Simulation summary

Mo₂S₃Se in P3m1, #156, [1-100] axis strained uniaxially by -1%
functional: GFN1-xTB (tight binding)
remark: doubtful: it relaxed to a cell whose proportions differ from the given one's by over 8%
computed smallest direct gap: 0.975 eV